DFT results

SrCu2As2 (P4/nmm), (100) surface, 8.5 Å film by hybrid DFT (HSE06) -> WF 4.2 eV
tetragonal VPdNi6 (P4/mmm, tetragonal), neutral Pd vacancy defect, 32-atom cell, μi = μi(pure element) by optPBE-vdW (remark: doubtful: it includes the strain energy of another functional's geometry) -> E_form 0.9 eV
monoclinic Cs3Au2I (C2/c, monoclinic) by DFT (r2SCAN) -> calculated bandgap 3.2 eV
tetragonal Zr2Si (dizirconium silicide) (I4/mmm, tetragonal), (001) surface plane, thickness t = 7.6 Å by hybrid DFT (HSE06) (remark: doubtful: it includes the strain energy of another functional's geometry) -> surface energy 1.9 J m⁻²
monoclinic MgVI4 (P2/m, monoclinic) by rVV10 -> direction-averaged hole mass mh (harmonic mean) 2.498 m_0, arithmetic mean of the Voigt and Reuss shear moduli 11.67 GPa, Hill Young's modulus EH 29.71 GPa, maximum local spin moment 2.741 μB, Poisson's ratio (Hill) 0.273
trigonal W4SSe6Te (P3m1, trigonal), I substituting for Te, substitution level 1/4 by rev-vdW-DF2 -> calculated largest energy gap near the Fermi level 0.548 eV, calculated occupied-unoccupied gap 0.000 eV
IrIn2 (Fm-3m), (110) surface, 11.2 Å film by DFT (LDA) -> WF 4.6 eV
trigonal Sr3RhIn3Sn2 (P31m, trigonal), neutral In vacancy defect, 27-atom cell, μi = μi(pure element) by DFT (r2SCAN) -> E_form 1.5 eV
indium vanadate-V, (001) surface plane, thickness t = 7.4 Å by N12 (remark: doubtful: it includes the strain energy of another functional's geometry) -> surface energy 0.9 J m⁻²
Zr2Zn2GaAl (P-6m2) by PET-MAD-S 1.6 (machine-learned potential) -> elastic stiffness c44 87.12 GPa, Poisson's ratio (Hill) 0.221, vL (polycrystal) 5.512 km/s, transverse elastic wave velocity in the polycrystal 3.299 km/s, ΘD (elastic) 420.0 K
tetragonal Ti4CoCu3 (I4mm, tetragonal), (100) surface plane, thickness t = 10.7 Å by PET-OMat-S (machine-learned potential) -> surface energy 1.8 J m⁻²
rhombohedral Sb4Se3 (R-3m, rhombohedral), neutral Sb vacancy defect (3-fold site), Sb-rich limit, 28-atom supercell by BLYP+D3 (remark: doubtful: it includes the strain energy of another functional's geometry) -> E_form 1.3 eV